Simulation summary

| Formula | Case | Method | Remark | Result |
|---|---|---|---|---|
| bare wurtzite ZnO(10-10) | surface Zn atom (bonded to 3 O, and to N of the adsorbate; 0.1 Å above the adsorbate-free surface's top heavy atom; one of 2 alike) beside the adsorbed product of the step Hf(NEtMe)4 → Hf(NEtMe)3* + NEtMe*, coverage 0.75 per nm² | r2SCAN on r2SCAN+rVV10 geometries | the product may have lower forms | Bader atomic charge q(Zn) in the electronic ground state 1.24 e; final-state Bader charge of Zn, including the core-hole charge 1.79 e |
| amorphous InGaZnO4 with a surface OH density of 6.9 nm⁻² | Zn atom (bonded to 2 Cl, and to 2 O of the surface) of intact adsorbed ZnCl2, coverage 0.86 per nm² | r2SCAN on r2SCAN+rVV10 geometries | one small patch, and a learned potential made the glass; the surface is metastable, as it has a lower form; a bond of the surface opens | Bader atomic charge q(Zn) in the electronic ground state 1.21 e; final-state Bader charge of Zn, including the core-hole charge 1.78 e; adsorbate's uptake of Bader electrons in response to core ionisation (overstates the charge transfer) 0.26 |